At the DFT-PBEsol level, silicon substituting for aluminum (SiAl) (site 6 of 6) in GaAl6P2As5 (R3m) (1 in 18) (remark: doubtful) shows a net μ_spin per cell of 0.405 Bohr magnetons and a largest local spin magnetic moment μ_spin of 0.054 Bohr magnetons.